Simulation summary

An In atom (with a share of the trapped electrons; neighbours O at 2.12, 2.12 and 2.18 Å; nearest metal In at 2.85 Å; 3.11 Å from the defect) at interstitial H (charge -1; as a hydroxyl; nearest metals Zn at 2.4 Å, In at 2.5 Å, Zn at 2.6 Å, In at 2.8 Å and In at 3.1 Å) in amorphous ternary oxide containing indium and zinc in a mole ratio of 2 to 1 was studied in HSE06 ΔSCF on r²SCAN geometries (remark: not checked against measurements; a learned potential made the glass; metals trap two of the electrons, and in HSE06 such forms are almost never as stable as charge +1; includes a lasting rearrangement of the glass; without the cell's charged background, about 0.2 eV higher per unit of positive charge), where its In 3d core-level binding energy shift relative to the In average in the defect-free film equals -0.01 eV.
Within r2SCAN meta-GGA, zirconium nitride [Fm-3m] (under uniaxial tension along [110], all other stress components relaxed) is found to have a length of the most stretched Zr–N bond at 0% tensile strain of 2.293 Å, a length of the most stretched Zr–N bond at 1% tensile strain of 2.300 Å, a length of the most stretched Zr–N bond at 2.5% tensile strain of 2.311 Å, a length of the most stretched Zr–N bond at 5% tensile strain of 2.330 Å, a length of the most stretched Zr–N bond at 7.5% tensile strain of 2.352 Å and a length of the most stretched Zr–N bond at 10% tensile strain of 2.376 Å.
An N atom (in C4H13HfN2O; bonded to 2 C and Hf, and to Zr of the surface) of the adsorbed product of the step O-Hf(NMe2)3* + H2O → O-Hf(NMe2)2(OH)* + HNMe2 (earlier: Hf(NMe2)4 binds at O-H and loses NMe2 as HNMe2) on hydroxylated monoclinic ZrO2(-111), with 4.5 bridging OH per nm² (coverage 0.75 per nm²) was studied in r²SCAN+rVV10 (remark: the product may have lower forms), where its minimum bond distance r_min(N–C) equals 1.46 Å, its largest bonded N–C distance equals 1.47 Å, its r(N-Hf) equals 2.16 Å, its length of the N-Zr bond to the substrate equals 2.44 Å and its z coordinate relative to the highest non-hydrogen atom of the slab without adsorbate equals 1.0 Å.
Within LAK on r²SCAN geometries, Zn₂SnO₄ (P₄₁₂₂) with 6.25% of the Zn sites occupied by Ga (1.5×10²¹ cm⁻³) (ordered neutral dopants, site CN = 6 (O neighbors), undoped-host lattice (r2SCAN), site sym. 2, w/o SOC) (remark: not checked against measurements; another form is close in energy, and other methods may prefer it) is found to have a Fermi energy EF above the conduction-band minimum (CBM) of 1.366 eV.
Within RPBE, a single Y adatom on the Ag(111) surface (remark: the same calculation in r2SCAN+rVV10 missed its lab check on metal adatoms) is found to have an atomic adsorption energy with respect to the isolated atom (negative means binding) of -2.412 eV.
An O atom (bonded to 3 Ga; 3.46 Å from the defect) at an O vacancy (charge 0; the missing O was bonded to 3 Ga; nearest metals Ga at 1.6 Å, Ga at 1.7 Å, Ga at 2.1 Å, Zn at 2.8 Å and Ga at 3.0 Å) in amorphous ternary oxide containing gallium and zinc in a mole ratio of 5 to 1 was studied in HSE06 on r²SCAN geometries (remark: such values missed their lab check; a learned potential made the glass), where its ¹⁷O quadrupolar coupling constant C_Q equals 4.39 MHz.
Within rev-vdW-DF2, SiH₂Cl₂* → SiH₂Cl* + Cl* on Mo₃Si(110), Si-terminated, 3.0 CO nm⁻² precoverage (1.35 nm² surface supercell) is found to have a transition-state Si–Cl bond length for the bond being broken of 2.73 Å, a ν‡ (magnitude of the imaginary frequency, fixed slab) of 82 cm^-1, a Q_ads^TS (Bader, net) of -0.82 e and a ZPE correction to Ea,fwd of -0.03 eV.
Within HSE06-D3//r²SCAN+rVV10, acetic acid adsorbed on fluorinated α-Al2O3(0001), with 5.1 terminal F and 5.1 bridging F per nm² (molecular adsorbate, areal density 0.73 nm⁻²) (remark: not checked against measurements; a bond of the surface opens) is found to have an energy of adsorption, negative when adsorption is favorable of -1.80 eV.
the reaction Al(CH3)2Cl* → Al(CH3)Cl* + CH3* on Al-terminated γ-TiAl(110) precovered with 17.5 F per nm² (1.37 nm² cell) was studied in harmonic transition-state theory on RPBE//rev-vdW-DF2 (remark: the layer has a lower arrangement that the search missed; the barrier may be too high, as the path starts above the reactants' lowest state; the surface itself rearranges; the search may have missed a lower arrangement of the layer; may include a further rebuilding of the surface; any barrier to entering the layer is left out; DFT didn't follow the whole path; may be too fast, as any rise to the separated fragments isn't counted), where its log10 of the unblocked reaction probability per gas-surface encounter at 300 °C (no blocking by the layer) equals -9.5.
the exchange reaction TaHF₄(g) + SiH₄(g) → TaH₂F₃(g) + SiH₃F(g) was studied in transition-state theory with Eckart tunneling on PBE0-D3(BJ)//ωB97X-D3(BJ) (remark: not checked against measurements), where its base-10 logarithm of the limiting high-pressure rate constant k∞ in cm³ molecule⁻¹ s⁻¹ at 100 °C equals -24.8, its base-10 logarithm of the limiting high-pressure rate constant k∞ in cm³ molecule⁻¹ s⁻¹ at 200 °C equals -22.4, its base-10 logarithm of the limiting high-pressure rate constant k∞ in cm³ molecule⁻¹ s⁻¹ at 300 °C equals -20.8 and its base-10 logarithm of the limiting high-pressure rate constant k∞ in cm³ molecule⁻¹ s⁻¹ at 400 °C equals -19.6.
Substitutional Ti on the Ni site in Al₃Ni₂ [P-3m1] (chemical potentials bounded by the elemental phases or spontaneous vacancy formation, competing compounds not considered) was studied in optB86b-vdW on r²SCAN geometries (remark: not checked against measurements), where its solution energy of Ti under Ni-rich conditions, relative to bulk Ti equals 2.89 eV and its solution energy of Ti under Al-rich conditions, relative to bulk Ti equals 1.35 eV.
Within transition-state theory on RPBE with r²SCAN+rVV10's prefactor, a single Mn adatom on 3% biaxially tensile-strained Mo(110) (remark: not checked against measurements) is found to have a single-path hopping rate in the most favourable direction at 25 °C of 1.3e+08 s⁻¹, a single-path hopping rate in the most favourable direction at 100 °C of 9.1e+08 s⁻¹, a single-path hopping rate in the most favourable direction at 250 °C of 8.5e+09 s⁻¹ and a single-path hopping rate in the most favourable direction at 400 °C of 2.9e+10 s⁻¹.
Within RPBE//rev-vdW-DF2, SiCl₄* → SiCl₃* + Cl* on TaSi₂(10-12), Si-terminated, 6.5 CH₃ nm⁻² precoverage (1.53 nm² surface supercell) (remark: the surface itself rearranges; the barrier may be too low, as DFT didn't follow the whole path) is found to have an energy of the activated complex relative to the reactant in the gas phase of 1.51 eV.
Within HSE06 at r²SCAN's lattice, a native O interstitial complexed with substitutional Hf on the La site in hexagonal lanthana [P-3m1] (defect charge +1, O site with CN = 6, C1 point symmetry) is found to have an O–O bond length at the defect of 1.435 Å.
The band of the bend of OH bonded to two Hf (the highest in wavenumber of 4 such; 2 modes per cell) at the reacting site after the step O-H* + O-HfCl3* → (O)2HfCl2* + HCl (earlier: HfCl4 binds at O-H and loses Cl as HCl; one surface proton had also moved) on hydroxylated monoclinic HfO2(001), with 7.6 bridging OH per nm² (1.1 nm² cell) was studied in r²SCAN+rVV10 (remark: such values missed their lab check in r2SCAN+rVV10; the product may have lower forms), where its harmonic frequency ω of the band's lowest-frequency mode equals 1147 cm^-1 and its harmonic wave number of the uppermost mode in the band equals 1167 cm^-1.
An O atom (bonded to 2 Ga and 2 Zn at 1.84 to 2.47 Å) in amorphous ternary oxide containing gallium and zinc in a mole ratio of 2 to 1 (defect-free, melt-quenched sample 5) was studied in r2SCAN meta-GGA (remark: such values missed their lab check; a learned potential made the glass), where its ¹⁷O quadrupolar coupling constant C_Q equals 3.09 MHz and its quadrupolar asymmetry parameter ηQ equals 0.53.
Substitutional Zr on the In site complexed with substitutional Zn on the In site in cubic indium(III) oxide (energetically preferred configuration in each charge state) was studied in HSE06 hybrid DFT (remark: the pair may not be bound; the supercell may bias an open shell's anisotropy; not checked against measurements), where its lowest eigenvalue of the elastic dipole tensor in charge state +2, with the Fermi level at the VBM (positive for lattice expansion) equals -3.4 eV, its middle of the three eigenvalues of the elastic dipole P, charge state q = +2, Fermi level pinned at the VBM, P > 0 for expansion equals -1.7 eV and its largest principal value of the elastic dipole tensor in charge state +2 with the Fermi level at the VBM (positive for lattice expansion) equals 2.1 eV.
Within r²SCAN+rVV10 on r²SCAN geometries, (111) cleavage of magnesium oxide [Fm-3m] (cleaved along a stepped path, lateral cell parameters 5.93 Å, 5.93 Å and 60°) (remark: not checked against measurements; may depend on the slab's thickness) is found to have an ideal work of separation to form two relaxed surfaces in the most favorable configuration found with r2SCAN of 5.59 J m⁻².
Within ωB97M-V//r²SCAN+rVV10, the reaction O-H* + InMe3 → O-InMe2* + CH4 (first ligand exchange) on α-quartz SiO2(10-10) with 7.6 vicinal silanols per nm² (1.31 nm² cell) (remark: r2SCAN+rVV10 missed its lab check on barriers) is found to have a transition-state energy relative to the adsorbed state of 0.58 eV, an ETS − E(separated reactants) of -0.20 eV, a reverse barrier height with respect to the products in their adsorbed state of 2.06 eV and an energetic span δE, max(Ej − Ei) with state j after state i, desorption included of 0.58 eV.
Within DD-RSH-CAM, substitutional Ta on the Si site in zircon-type ZrSiO₄ (remark: spin-orbit coupling matters here, and is left out; less sure for a partly filled d or f shell; this method missed its lab check) is found to have a charge-state transition level (+1/0) referenced to the VBM of 6.13 eV and a charge-state transition level (+1/0) under the CBM of 1.86 eV.
Substitutional Sc on the In site in indium nitride (chemical potentials referenced to the elemental phases) was studied in rev-vdW-DF2 with HSE06 band edges (remark: an unsure finite-size correction; not checked against measurements), where its formation energy (EF = Eg/2) equals -3.54 eV and its ground-state defect charge for EF − EV = Eg/2 equals 0.00 e.
cobalt interstitial in amorphous Zr₂Al₂O₇ (q = +2, mean over supercells) was studied in r2SCAN meta-GGA (remark: not checked against measurements; a learned potential made the glass), where its migration energy barrier to a distance of 10 Å, referenced to the lowest site equals 2.58 eV.
Substitutional Fe on the B site in boron nitride [F-43m] (charge 0, spin 5/2, about Td symmetry, nucleus: B with 4 N at 1.54 to 1.57 Å, 5.13 Å from the atom with the most spin, mean of 12 alike) was studied in r²SCAN on HSE06 geometries (remark: in a test radical the isotropic part was over 25% off the all-electron value), where its ¹¹B Fermi contact term A_iso equals 0.23 MHz and its A_dip(¹¹B) (A∥ = A_iso + 2A_dip) equals 0.19 MHz.
Within HISS, an O vacancy with added F near the SiO₂/GaN(1-100) interface (d_int = 0.7 Å (in a-SiO₂, from interface #1)) (remark: one site in one model; shallow levels aren't counted) is found to have a lowest-energy charge state with the Fermi level at the GaN valence band edge of 1 e and a q(EF = E_CBM), GaN of -1 e.